First-principles data

Na-Pd-Ag compound Na2Pd2Ag (space group No. 71), (0 0 1) face | DFT-r2SCAN | surface energy: 0.46 J/m2
CsRu2Se2 (space group I4/mmm), (001) surface | DFT-PBE | surface energy: 0.21 J/m2
(1 1 0)-oriented inverse perovskite Ba3PbO surface (space group No. 221), another cut | DFT-r2SCAN | surface energy: 0.83 J/m2
strontium silver silicide SrAg2Si2 (space group No. 139), (1 0 1) face | DFT-PBE | surface energy: 0.89 J/m2
sodium indium chloride NaIn2Cl3 (space group No. 65), (0 1 0) face | r2SCAN+rVV10 | surface energy: 0.19 J/m2
(0 0 1)-oriented cesium nitrite surface (space group No. 14) | r2SCAN+rVV10 | surface energy: 0.24 J/m2
(1 1 2)-oriented Th2As3Se surface (space group No. 129) | DFT-r2SCAN | surface energy: 0.81 J/m2
(1 1 1)-oriented fluorite-type PtIn2 surface | DFT-PBE | surface energy: 0.69 J/m2
(0 1 0)-oriented CsSbO2 surface (space group No. 15) | r2SCAN+rVV10 | surface energy: 0.23 J/m2
Sc-Pb compound ScPb (space group No. 225), (3 1 1) face | r2SCAN+rVV10 (remark: perhaps lowered by a distortion) | surface energy: 0.78 J/m2
CsLi3Pt6 (space group P-62m), (0001) surface, another cut | DFT-r2SCAN | surface energy: 0.60 J/m2
Y3ScH (space group Pm-3m), (100) surface | r2SCAN+rVV10 | surface energy: 1.15 J/m2